When HfN in P63/mmc is calculated with r2SCAN meta-GGA, the energy width ΔE of the transparent range above the lowest plasmon resonance is 0.00 eV, the width of the hyperbolic energy window is 0.00 eV, the C* value in CIELAB colour space is 10, the L* colour parameter is 92, the a* is -2 and the CIELAB b* is 10.
We ran r2SCAN meta-GGA on Ba17O16 in I4/m, No. 87 and found that its energy width ΔE of the transparent range above the lowest plasmon resonance is 3.54 eV, its width of the hyperbolic energy window is 0.34 eV, its C* value in CIELAB colour space is 6, its L* colour parameter is 38, its a* is 0.00 and its CIELAB b* is -6.
When Sr3Hg2H4 in I4/mmm is calculated with r2SCAN meta-GGA, the energy width ΔE of the transparent range above the lowest plasmon resonance is 0.00 eV, the width of the hyperbolic energy window is 0.00 eV, the C* value in CIELAB colour space is 9, the L* colour parameter is 70, the a* is 7 and the CIELAB b* is 6.
We ran r2SCAN meta-GGA on Rb12WO6 in R-3, No. 148 and found that its energy width ΔE of the transparent range above the lowest plasmon resonance is 2.75 eV, its width of the hyperbolic energy window is 0.00 eV, its C* value in CIELAB colour space is 37, its L* colour parameter is 31, its a* is 29 and its CIELAB b* is 22.
When Ti7O9N2 in C2/m, No. 12 is calculated with r2SCAN meta-GGA, the energy width ΔE of the transparent range above the lowest plasmon resonance is 0.00 eV, the width of the hyperbolic energy window is 0.00 eV, the C* value in CIELAB colour space is 22, the L* colour parameter is 52, the a* is 11 and the CIELAB b* is 19.
When Li11MgSi4 in P-43m, No. 215 is calculated with r2SCAN meta-GGA, the energy width ΔE of the transparent range above the lowest plasmon resonance is 0.79 eV, the width of the hyperbolic energy window is 0.00 eV, the C* value in CIELAB colour space is 38, the L* colour parameter is 41, the a* is 7 and the CIELAB b* is -37.
When Na2PtAl3O6 in R-3m, No. 166 is calculated with r2SCAN meta-GGA, the energy width ΔE of the transparent range above the lowest plasmon resonance is 0.00 eV, the width of the hyperbolic energy window is 1.10 eV, the C* value in CIELAB colour space is 9, the L* colour parameter is 40, the a* is 3 and the CIELAB b* is -9.
When LiMg2SbP in Cmcm, No. 63 is calculated with r2SCAN meta-GGA, the energy width ΔE of the transparent range above the lowest plasmon resonance is 0.11 eV, the width of the hyperbolic energy window is 1.80 eV, the C* value in CIELAB colour space is 19, the L* colour parameter is 58, the a* is 19 and the CIELAB b* is 3.